First-principles data

wurtzite GaN alloyed with Mg and Ti at 16.7% and 16.7% of the cation sites, respectively, (0001) epitaxial film, -2% biaxial strain, alloy modeled by one Ga₃₂Mg₈Ti₈N₄₈ SQS by r2SCAN+rVV10 => cell volume divided by the number of cation sites 22.78 Å³, c/a ratio 1.660, mean u parameter 0.3739, average biaxial film stress σf (compressive negative) -7.6 GPa